Computed values

AuCu3In2 (Amm2) / HSE06 / volume 16.2 Å³ per atom
alpha-diarsenic tritelluride (C2/m) / LDA / lowest optical phonon at the zone centre (negative if imaginary) 47.10 cm⁻¹
ordered PbSbO2Br0.5Cl0.5 (Amm2) / PBEsol (remark: without LO-TO splitting) / top optical phonon 549 cm⁻¹
Sc2MgSi2 (P4/mbm) / PBEsol / theoretical band gap 0.00 eV
ordered Mg0.5Zn0.5Se (P3m1), uniaxial strain ε = -1% along [0001] / PBEsol / volume 24.1 Å³ per atom
HfSnO4 (Cmmm) / TM / energy of formation -2.73 eV per atom
AgNiAu3Sn (R3m) / PBEsol / volume 17.6 Å³ per atom
BeZnCd2SeTe3 (Amm2) / r2SCAN (remark: doubtful) / static permittivity 10.3